r²SCAN run on TcSn15Ge31Si16O in P1 finished: K0 = 66 GPa
r²SCAN run on Hf2Mg in P-3m1 finished: ρ_calc = 9.35 g/cm³, cohesive energy = 4.78 eV per atom, total DOS at the Fermi energy = 0.654 per eV per atom